Computed values

PBEsol run on ScTi2Co3 in P4/mmm, along: 0 0 1 finished: ideal tensile strength (ITS) = 26.8 GPa, critical tensile strain εc at peak stress = 28 %